Q: What does DFT (r2SCAN) give for rock salt barium oxide (#225)?
A: The theoretical Kane energy at the minimum direct band gap is 0.00 eV.